Calculated properties

PBE+U gives a MgV2O6(1 1 0) slab (C2/m, monoclinic) (6.4 Å film) an electron affinity of 4.41 eV.